{"formula": "K2SiP2", "sg": "No. 72", "xc": "HSE", "theoretical least direct gap [eV]": 2.55}
{"formula": "AlAgTe2", "sg": "No. 122", "xc": "HSE", "theoretical least direct gap [eV]": 2.07, "theoretical band gap with spin-orbit coupling [eV]": 1.87, "measured": "band gap 2.27 eV (chalcopyrite, direct), band gap 2.27 eV"}
{"formula": "CoZrBN", "sg": "No. 129", "xc": "r²SCAN", "net magnetic moment [μB per atom]": 0.00}
{"formula": "V2O5", "sg": "No. 2", "xc": "r²SCAN", "formation energy [eV per atom]": -2.44, "measured": "V2O5 (Pmmn): formation enthalpy -373 kcal/mol (298 K)"}
{"formula": "CuBC4N4", "sg": "No. 215", "xc": "r2SCAN+rVV10", "volume [Å³ per atom]": 15.5}
{"formula": "CdSbSe2I", "sg": "No. 12", "xc": "HSE", "theoretical least direct gap [eV]": 1.86}
{"formula": "Pd12La3Sb", "sg": "No. 229", "xc": "a learned potential, which relaxed it where DFT didn't", "volume, as a learned potential alone relaxes it [Å³ per atom]": 17.47, "formation energy, as a learned potential alone relaxes it [eV per atom]": -0.713, "energy above rivals, as a learned potential alone relaxes it [meV per atom]": 53}
{"formula": "BaHPO3", "sg": "No. 160", "xc": "r2SCAN+rVV10", "static dielectric constant": 9.4}
{"formula": "K2NbO3(OH)", "sg": "Cc", "xc": "r²SCAN", "hydrostatic piezoelectric coefficient [pC/N]": 31.0, "largest piezoelectric shear coefficient [pC/N]": 68.6, "largest coupling of a shear thickness vibration [%]": 22.7}
{"formula": "CsClF", "sg": "No. 55", "xc": "r2SCAN+rVV10", "net magnetic moment [μB per atom]": 0.00}
{"formula": "Li2SbBr4", "sg": "No. 139", "xc": "GGA-PBE", "net magnetic moment [μB per atom]": 0.00}
{"formula": "Ta2CaNaO6", "sg": "No. 38", "xc": "r2SCAN+rVV10, for the best-conducting or the mean polarisation", "photon energy at which transitions between bands give an ε2 of 1 for the best-conducting or the mean polarisation [eV]": 0.94, "energy of the lowest plasmon for the best-conducting or the mean polarisation [eV]": 2.06}
{"formula": "HgSrSi", "sg": "No. 74", "xc": "r²SCAN", "lowest plasma frequency of any direction [eV]": 3.20, "highest plasma frequency of any direction [eV]": 4.44, "root-mean-square Fermi velocity [10⁵ m/s]": 6.51, "resistivity times mean free path [10⁻¹⁶ Ω m²]": 21.7, "resistivity times mean free path, along the best axis [10⁻¹⁶ Ω m²]": 18.0, "resistivity times mean free path, along the worst axis [10⁻¹⁶ Ω m²]": 31.6}
{"formula": "CuLaSi", "sg": "No. 187", "xc": "r2SCAN+rVV10", "formation energy [eV per atom]": -0.66}
{"formula": "PaH2", "sg": "No. 225", "xc": "r²SCAN", "net magnetic moment [μB per atom]": 0.00}
{"formula": "RbNa3HF3", "sg": "Pm-3m", "case": "start: r²SCAN", "xc": "G₀W₀@r2SCAN", "least direct gap by G0W0 from r2SCAN [eV]": 8.53, "excess of the least direct gap over the band gap by G0W0 from r2SCAN [eV]": 0.13}
{"formula": "Y2C3O9", "sg": "No. 8", "xc": "HSE", "theoretical band gap [eV]": 6.61}
{"formula": "Na4In2H", "sg": "Pmmn", "xc": "r2SCAN+rVV10", "volume [Å³ per atom]": 24.6}
{"formula": "MoTi4C4N", "sg": "No. 166", "xc": "PBEsol, Reuss's bound at 300 K", "Reuss bulk modulus at 300 K by PBEsol [GPa]": 283}
{"formula": "Na2RbHSe2", "sg": "No. 107", "xc": "GGA-PBE", "volume [Å³ per atom]": 27.1}
{"formula": "K2NaB3F12", "sg": "No. 19", "xc": "r2SCAN+rVV10", "density [g/cm³]": 2.24, "cohesive energy [eV/atom]": 5.02}
{"formula": "α-Fe2O3", "sg": "R-3c", "xc": "r2SCAN+U", "largest atomic moment [μB]": 3.89, "magnetisation [T]": 0.00, "lead of parallel spins over the best other order [meV per magnetic atom]": -254, "measured": "ordered moment 5 μB (α, corundum, for Fe, approximate, neutron diffraction), saturation magnetisation 0.003 T (α, canted antiferromagnet, weak net moment)"}
{"formula": "BeLi2H4", "sg": "No. 82", "xc": "r²SCAN", "hydrostatic piezoelectric coefficient [pC/N]": 0.0, "largest piezoelectric shear coefficient [pC/N]": 30.2, "largest coupling of a shear thickness vibration [%]": 14.0}
{"formula": "CrS", "sg": "No. 131", "xc": "HSE", "theoretical band gap [eV]": 2.73}
{"formula": "ThLiCsTe3", "sg": "No. 63", "case": "element: Cs", "xc": "PBEsol, harmonic", "root-mean-square displacement of Cs along one axis at 298 K by PBEsol [Å]": 0.170}
{"formula": "ZrFeS", "sg": "No. 216", "xc": "r²SCAN", "density [g/cm³]": 6.64, "energy above competing phases [meV/atom]": 729, "cohesive energy [eV/atom]": 4.95}
{"formula": "PdCaH", "sg": "No. 198", "xc": "GGA-PBEsol", "formation energy [eV per atom]": -0.46}
{"formula": "BiAcBr", "sg": "No. 63", "case": "wavelength: 633, thickness: 10", "xc": "r²SCAN", "chroma C*": 8, "share of sunlight that a flat surface absorbs [%]": 61, "transmittance of daylight through a film 10 nm thick [%]": 65, "width of the hyperbolic range of photon energy [eV]": 1.55, "contrast of the reflectance between polarisations at 633 nm [points]": 27}
{"formula": "Sc3Y7Ge6", "sg": "No. 189", "xc": "GGA-PBE", "volume [Å³ per atom]": 24.0}
{"formula": "VCo", "sg": "Pm-3m", "xc": "r²SCAN", "net magnetic moment [μB per atom]": 0.98}
{"formula": "CrAuGeS4", "sg": "No. 10", "xc": "r²SCAN", "largest atomic moment [μB]": 2.61, "magnetisation [T]": 0.00, "lead of parallel spins over the best other order [meV per magnetic atom]": -50}
{"formula": "LuAuTe2", "sg": "P-421m", "xc": "r2SCAN+rVV10", "volume [Å³ per atom]": 27.1}